an extra Zn atom in amorphous SiO2 of low density, Fermi level at mid-gap by DD-PBE0 on r2SCAN geometries (remark: not checked against measurements; the glass is a bond-switching model; no lower charge was tried) → most stable charge state 0.00 e